Mo3B2 in P4/mbm, (111) surface
functional: DFT (r2SCAN)
electron work function: 4.78 eV

GaCo4Ti3 in #166, (10-10)-oriented surface
functional: DFT (r2SCAN)
electron work function: 3.87 eV